Calculated properties

Within GGA-PBEsol, Mn$_{3}$Al (Pm-3m) is found to have a near-Fermi-level density of states (DOS, window half-width ≈ 0.4 eV) of 1.361 states/eV per atom, a spin polarisation of the electronic states near the Fermi level of 37.95 %, a max. atomic spin moment m$_{s}$ of 1.503 Bohr magnetons, a magnetocrystalline anisotropy energy (positive for an easy axis) of 0.000 meV atom⁻¹, a MCA energy density (+ easy axis, − easy plane) of 0.000 MJ/m³ and an orbital moment m$_{orb}$ of the most strongly magnetic element of 0.009 Bohr magnetons.
Within GGA-PBEsol, a neutral Nb vacancy (next to 1 C and 5 N) in Ti5Nb3C2N6 (Pm) (32-atom cell) is found to have a near-Fermi-level density of states (DOS, window half-width ≈ 0.4 eV) of 0.359 states/eV per atom.
Within BEEF-vdW, B2 zirconium cobalt (Pm-3m) (remark: not the ground state) is found to have a near-Fermi-level density of states (DOS, window half-width ≈ 0.4 eV) of 0.982 states/eV per atom, a spin polarisation of the electronic states near the Fermi level of 16.86 % and a max. atomic spin moment m$_{s}$ of 1.107 Bohr magnetons.
Ca$_{3}$Sn$_{5}$ (Cmcm) was studied in r²SCAN, where its near-Fermi-level density of states (DOS, window half-width ≈ 0.4 eV) equals 0.363 states/eV per atom, its Voigt–Reuss–Hill shear modulus equals 19.67 GPa, its E$_{VRH}$ equals 50.63 GPa, its isotropic Poisson ratio (VRH) equals 0.287, its longitudinal wave velocity of the polycrystalline aggregate equals 3.545 km s⁻¹ and its polycrystalline shear wave velocity equals 1.938 km s⁻¹.
Au$_{8}$Ga$_{2}$Sb (C2/m) was studied in HSE (remark: doubtful: the k-mesh, or the interpolation on it, may be too coarse), where its near-Fermi-level density of states (DOS, window half-width ≈ 0.4 eV) equals 0.267 states/eV per atom.
Within r²SCAN, Mg substituting for Ti (3-fold site) in Ti3ZnC2 (P63/mmc) (1 in 24) is found to have a near-Fermi-level density of states (DOS, window half-width ≈ 0.4 eV) of 0.433 states/eV per atom.
A silicon-for-tin substitution (site 1 of 2) in YRu$_{4}$Sn$_{6}$ (I-42m) (site fraction 1/18) was studied in GGA-PBEsol, where its near-Fermi-level density of states (DOS, window half-width ≈ 0.4 eV) equals 0.555 states/eV per atom.
Within optB86b-vdW, a neutral nitrogen interstitial defect in 1T-platinum(IV) selenide (P-3m1) (27-atom supercell) is found to have a near-Fermi-level density of states (DOS, window half-width ≈ 0.4 eV) of 0.233 states/eV per atom.
A phosphorus-for-nitrogen substitution (site 2 of 8) in W$_{2}$Mo$_{5}$CrN$_{8}$ (P3m1) (3.12% P doping) was studied in HSE, where its near-Fermi-level density of states (DOS, window half-width ≈ 0.4 eV) equals 0.338 states/eV per atom.
A silver-for-zinc substitution (next to 1 W, 5 Zn and 8 Zr) in Zr$_{4}$WZn$_{3}$ (P4/mmm) (site fraction 1/12) was studied in r²SCAN, where its near-Fermi-level density of states (DOS, window half-width ≈ 0.4 eV) equals 0.705 states/eV per atom.
Within TASK, Ti substituting for W (14-fold site) in W (Pm-3n) (12.5% Ti) is found to have a near-Fermi-level density of states (DOS, window half-width ≈ 0.4 eV) of 0.596 states/eV per atom.
A sulfur-for-bromine substitution in ThBrCl (P2$_{1}$/m) (site fraction 1/8) was studied in r²SCAN+D3(BJ), where its near-Fermi-level density of states (DOS, window half-width ≈ 0.4 eV) equals 0.434 states/eV per atom.
Within r²SCAN, a neutral missing nickel atom in Co$_{5}$NiCu$_{2}$ (Pmm2) (32-atom supercell) is found to have a near-Fermi-level density of states (DOS, window half-width ≈ 0.4 eV) of 0.851 states/eV per atom, a spin polarisation of the electronic states near the Fermi level of -67.55 %, a total spin magnetic moment of the cell of 38.92 Bohr magnetons and a max. atomic spin moment m$_{s}$ of 1.970 Bohr magnetons.
Nb$_{2}$MoReS$_{8}$ (Imm2) was studied in optB88-vdW, where its near-Fermi-level density of states (DOS, window half-width ≈ 0.4 eV) equals 0.516 states/eV per atom.
Within HSE, a substitutional sodium impurity in molybdenum (Im-3m) (site fraction 1/32) (remark: doubtful) is found to have a near-Fermi-level density of states (DOS, window half-width ≈ 0.4 eV) of 0.431 states/eV per atom.
Ti$_{6}$NO$_{2}$ (P-31m) was studied in HSE, where its near-Fermi-level density of states (DOS, window half-width ≈ 0.4 eV) equals 0.450 states/eV per atom.
Within LDA, a neutral missing strontium atom in Sr$_{2}$PdNi$_{3}$Sn$_{4}$ (P-4m2) (30-atom supercell) is found to have a near-Fermi-level density of states (DOS, window half-width ≈ 0.4 eV) of 0.639 states/eV per atom.
A neutral O interstitial in Y2Ir3Zn (R-3m) (24-atom cell) was studied in GGA-PBEsol, where its near-Fermi-level density of states (DOS, window half-width ≈ 0.4 eV) equals 0.665 states/eV per atom.
Within r²SCAN, a neutral hydrogen interstitial defect in Y$_{3}$AgIn$_{5}$ (P31m) (27-atom supercell) is found to have a near-Fermi-level density of states (DOS, window half-width ≈ 0.4 eV) of 0.406 states/eV per atom.
Within r²SCAN, BaRhIrSn2 (P4/nmm) is found to have a near-Fermi-level density of states (DOS, window half-width ≈ 0.4 eV) of 0.642 states/eV per atom.
Within GGA-PBEsol, Ga substituting for In (site 1 of 2) in Sc12In3Sn (P4/mmm) (1 in 6) (remark: doubtful: the average over energy may be far from the value at the Fermi level itself, and can even change the other way) is found to have a near-Fermi-level density of states (DOS, window half-width ≈ 0.4 eV) of 1.448 states/eV per atom.
Within HSE, Si substituting for C in La3Rh2C2N3 (I4/mmm) (1 in 10) is found to have a near-Fermi-level density of states (DOS, window half-width ≈ 0.4 eV) of 0.192 states/eV per atom.
Within optB88-vdW, NiAs-type titanium monosulphide is found to have a near-Fermi-level density of states (DOS, window half-width ≈ 0.4 eV) of 0.665 states/eV per atom.
Within LDA, RbKMoCl$_{4}$Br$_{2}$ (C2) is found to have a near-Fermi-level density of states (DOS, window half-width ≈ 0.4 eV) of 0.424 states/eV per atom, a spin polarisation of the electronic states near the Fermi level of 98.50 % and a max. atomic spin moment m$_{s}$ of 1.811 Bohr magnetons.
An iron-for-vanadium substitution in D022 VPd$_{3}$ (site fraction 1/8) was studied in HSE (remark: doubtful: the cell isn't fully relaxed), where its near-Fermi-level density of states (DOS, window half-width ≈ 0.4 eV) equals 0.462 states/eV per atom, its spin polarisation of the electronic states near the Fermi level equals -3.08 %, its total spin magnetic moment of the cell equals 21.53 Bohr magnetons and its max. atomic spin moment m$_{s}$ equals 3.834 Bohr magnetons.
A rhodium-for-silicon substitution in ditantalum silicide (I4/mcm) (site fraction 1/8) was studied in GGA-PBEsol, where its near-Fermi-level density of states (DOS, window half-width ≈ 0.4 eV) equals 0.600 states/eV per atom.
Within v2-sregTM, Sc$_{4}$AuCu$_{2}$Ga (R-3m) is found to have a near-Fermi-level density of states (DOS, window half-width ≈ 0.4 eV) of 0.742 states/eV per atom.
Within r²SCAN, a neutral Zr vacancy in Zr2AuC (P63/mmc) (32-atom cell) is found to have a near-Fermi-level density of states (DOS, window half-width ≈ 0.4 eV) of 0.657 states/eV per atom.
Within revTPSS, Mo$_{3}$PtSe$_{2}$S$_{2}$Te$_{4}$ (Cm) is found to have a near-Fermi-level density of states (DOS, window half-width ≈ 0.4 eV) of 0.367 states/eV per atom.
Hf$_{3}$N (P6$_{3}$22) was studied in SCAN, where its near-Fermi-level density of states (DOS, window half-width ≈ 0.4 eV) equals 0.488 states/eV per atom.
Within HSE, a rhodium-for-silver substitution in Ti$_{2}$Ag (I4/mmm) (site fraction 1/9) is found to have a near-Fermi-level density of states (DOS, window half-width ≈ 0.4 eV) of 0.402 states/eV per atom.
A cobalt-for-nickel substitution (site 1 of 2) in Ni$_{3}$Al$_{2}$ (Fdd2) (site fraction 1/18) was studied in LDA, where its near-Fermi-level density of states (DOS, window half-width ≈ 0.4 eV) equals 0.674 states/eV per atom.